DFT results

According to r²SCAN+rVV10, GaCl$_{2}$ (space group Pnna) has an electron effective mass of 0.95 m_e.
According to our DFT code (r²SCAN, Freysoldt), Si-doped AlGaN (85% Al, [Si] = 10^18 cm⁻³) grown at 1050 °C with Δμ(N) = −0.3 eV (remark: the most electrons that any dose of the donor gives) has a log10 of the doping limit per cm³ of 16.57.
According to VASP (r²SCAN) with the Fermi model, 60 nm As-doped Si (4×10²⁰ cm⁻³) on B-doped Si (5×10¹⁸ cm⁻³) after annealing at 1150 °C for 5 s with 3 times the interstitial concentration has a drive-in of 68.6 nm, a sheet resistance of 84.7 Ω/sq, a slope at the junction of 10.9 nm/decade and an active dopant at the surface of 16.5 10¹⁹ cm⁻³.
At the r2SCAN meta-GGA level, rock-salt YN (space group Fm-3m) shows a magnetic moment of 0.0 μB/atom.